compound; symmetry; functional; remark; result
trigonal TlCuBrI; P3m1; HSE06 hybrid DFT; -; average volume per atom 37.1 A^3/atom
rhombohedral Ag₂HfSO₆; R3; r2SCAN meta-GGA; -; conduction-band effective mass 0.41 m₀
trigonal Sn₄GeSi₇; P3m1; DFT-LDA; doubtful: it includes the strain energy of another functional's geometry; formation energy from the elements 0.16 eV per atom
tetragonal Hf₄Ru₅Zn; P4/mmm; PET-MAD-S 1.6 (machine-learned potential); -; min. optical phonon freq. at Γ (imag. as negative) 47.76 cm^-1